Simulation summary

Crystal; Symmetry; Theory; Result
tetragonal SrFeCoSi2; I-4m2; r2SCAN meta-GGA; "site-averaged Fe spin moment (incl. induced contributions) 1.17 μ_B; site-averaged Co spin moment (incl. induced contributions) 0.54 μ_B"
hexagonal Zr2CuAl3; P63/mmc; r2SCAN meta-GGA; site-averaged Zr spin moment (incl. induced contributions) 0.70 μ_B